Task: estimate the r2SCAN+rVV10 result for Ir(001)/zircon-type HfSiO4(101).
Answer: equilibrium interfacial distance d_0 2.09 Å

Task: estimate the r2SCAN+rVV10 result for CoAl(110) on Pt2Si(112) (ThH2 structure).
Answer: equilibrium interfacial distance d_0 1.97 Å

Q: What does r2SCAN+rVV10 give for Cu(001)/lithium metasilicate-type Li2SiO3(100)?
A: The equilibrium interfacial distance d_0 is 2.23 Å.

Q: What does r2SCAN+rVV10 give for Rh(001)/TiO2(110) (rutile type)?
A: The equilibrium interfacial distance d_0 is 1.72 Å.

Q: What does r2SCAN+rVV10 give for TiN(001)/rhombohedral perovskite-type LaAlO3(10−10)?
A: The equilibrium interfacial distance d_0 is 2.01 Å.

Task: estimate the r2SCAN+rVV10 result for Ti(0001)/orthorhombic perovskite-type LaScO3(100).
Answer: equilibrium interfacial distance d_0 1.23 Å

Task: estimate the r2SCAN+rVV10 result for Nb(110) on NaF(110) (rock salt structure).
Answer: equilibrium interfacial distance d_0 2.48 Å

Task: estimate the r2SCAN+rVV10 result for Pd(111)/cubic perovskite-type KTaO3(110).
Answer: equilibrium interfacial distance d_0 1.92 Å

Task: estimate the r2SCAN+rVV10 result for W(110) on TiSi2(111) (C49 structure).
Answer: equilibrium interfacial distance d_0 1.78 Å

Task: estimate the r2SCAN+rVV10 result for CoAl(110)/Sr-ended orthorhombic perovskite-type SrHfO3(101).
Answer: equilibrium interfacial distance d_0 2.38 Å

Q: What does r2SCAN+rVV10 give for Be(0001) on TiSi2(001) (C49 structure)?
A: The equilibrium interfacial distance d_0 is 1.81 Å.

Q: What does r2SCAN+rVV10 give for Re(0001)/rutile-type SnO2(101) (remark: the interface didn't stay intact)?
A: The equilibrium interfacial distance d_0 is 1.17 Å.